DFT results

Within r2SCAN, hexagonal-diamond Ge [P6_3/mmc] (+2.4% biaxial strain in the (0001) plane) is found to have a calculated energy gap of 0.00 eV. WSe2 [P6_3/mmc] (on the lattice of WS2) was studied in PBE+D3(BJ), where its me* equals 0.32 m0. Nd2O2Se [P-3m1] (-1% biaxial strain in the (0001) plane) was studied in PBE, where its DOS spin polarization near EF equals 100 %, its largest on-site spin moment equals 2.865 μB and its avg. in-plane stress (+ = tension) equals -1.803 GPa. In6P5As [C222] (-2.4% biaxial strain in the (001) plane) was studied in PBEsol, where its hole eff. mass (directional harmonic avg.) equals 0.088 m0, its strain-induced change in total energy equals 8.477 meV per atom and its avg. in-plane stress (+ = tension) equals -2.223 GPa.